OFR2 run on NbNi2Mg (P4/mmm) finished: electronic density of states near the Fermi level (within about 0.2 eV) = 0.687 states/eV per atom, average vF = 3.363 10⁵ m/s